Computed values

* Lu₃Pd₄ in R-3, neutral missing Lu atom (VLu), calculated in a cell of 28 atoms: HSE06 electronic density of states near the Fermi level (within about 0.4 eV) 0.357 states/eV per atom
* Fe3Al in Fm-3m, Pd substituting for Al, 1 in 8: r²SCAN electronic density of states near the Fermi level (within about 0.4 eV) 0.753 states/eV per atom, spin polarization near EF -57.32 %, total spin moment per cell 61.93 μ_B, largest atomic spin magnetic moment 2.767 μ_B
* Ti₈GaC₄ in I4/m, Zr substituting for Ti (ZrTi) (site 2 of 2), Zr doping level: 6.25%: HSE06 electronic density of states near the Fermi level (within about 0.4 eV) 0.399 states/eV per atom
* Zr₄GaSb in P4/mcc, Hg substituting for Ga (HgGa), 1 in every 4 substituted: PBEsol electronic density of states near the Fermi level (within about 0.4 eV) 0.717 states/eV per atom
* β-ZrSi: r²SCAN-L electronic density of states near the Fermi level (within about 0.4 eV) 0.347 states/eV per atom
* Pd₅Al₃ in Pbam: PBEsol electronic density of states near the Fermi level (within about 0.4 eV) 0.330 states/eV per atom
* Y₃As₂Bi in P-3m1: HSE06 electronic density of states near the Fermi level (within about 0.4 eV) 0.136 states/eV per atom
* BaAu₃Si in R3, neutral missing Au atom (VAu), calculated in a cell of 35 atoms: HISS electronic density of states near the Fermi level (within about 0.4 eV) 0.265 states/eV per atom
* V3GaC in Cmcm, Si substituting for C, 1 in 6: PBEsol electronic density of states near the Fermi level (within about 0.4 eV) 0.714 states/eV per atom
* Sc2TiGa9 in P4/mmm, neutral Sc interstitial, 24-atom cell: LDA electronic density of states near the Fermi level (within about 0.4 eV) 0.421 states/eV per atom
* HfN in P-62m: r²SCAN electronic density of states near the Fermi level (within about 0.4 eV) 0.472 states/eV per atom
* ordered Y₃In₀.₇₅Al₀.₂₅ in P4/mmm, Tl substituting for In (TlIn) (site 2 of 2), 1 in every 6 substituted: r²SCAN electronic density of states near the Fermi level (within about 0.4 eV) 1.183 states/eV per atom
* L12 TiAl3 in Pm-3m, Ir substituting for Al, 1 in 24: PBEsol electronic density of states near the Fermi level (within about 0.4 eV) 0.479 states/eV per atom
* Nb₅Al in C2/m, Ga substituting for Al (GaAl), 1 in every 4 substituted: r²SCAN electronic density of states near the Fermi level (within about 0.4 eV) 0.889 states/eV per atom
* Hf₂NbZr₃GeSi₂ in Amm2: WC electronic density of states near the Fermi level (within about 0.4 eV) 0.505 states/eV per atom
* Zr₁₂AgAl₃ in P4/mmm, neutral Ag-on-Zr antisite (AgZr) (site 2 of 5), calculated in a cell of 32 atoms: r²SCAN electronic density of states near the Fermi level (within about 0.4 eV) 0.877 states/eV per atom
* CaBi₂RuO₆ in R3, neutral Ca-on-Bi antisite (CaBi) (site 2 of 2), calculated in a cell of 30 atoms: r²SCAN electronic density of states near the Fermi level (within about 0.4 eV) 0.253 states/eV per atom, spin polarization near EF -98.63 %, total spin moment per cell 7 μ_B, largest atomic spin magnetic moment 1.531 μ_B
* Nb₃ReSe₈, Ta substituting for Nb (TaNb) (site 3 of 3) in a sheet, 1 in every 9 substituted: r²SCAN (remark: doubtful: the cell isn't fully relaxed) electronic density of states near the Fermi level (within about 0.4 eV) 0.225 states/eV per atom, spin polarization near EF -19.28 %, total spin moment per cell 5.913 μ_B, largest atomic spin magnetic moment 0.671 μ_B
* Nb3Ir in Pm-3n: r²SCAN electronic density of states near the Fermi level (within about 0.4 eV) 0.692 states/eV per atom
* Mg₂PtGaO₆ in R3: HSEsol electronic density of states near the Fermi level (within about 0.4 eV) 0.296 states/eV per atom
* CaV₂Ga₄ in I4/mmm: LDA electronic density of states near the Fermi level (within about 0.4 eV) 0.707 states/eV per atom
* SrZn₂In in R3m, neutral B in an interstitial position (Bᵢ), calculated in a cell of 32 atoms: BEEF-vdW electronic density of states near the Fermi level (within about 0.4 eV) 0.484 states/eV per atom
* Zr2Ti2Se5Te3 in P1, Bi substituting for Te (site 2 of 3), 1 in 9: r²SCAN+D3(BJ) electronic density of states near the Fermi level (within about 0.4 eV) 0.406 states/eV per atom
* Au2InSn3 in P-6m2, neutral Au vacancy (next to 2 Au and 6 Sn), 36-atom cell: HSE06 electronic density of states near the Fermi level (within about 0.4 eV) 0.406 states/eV per atom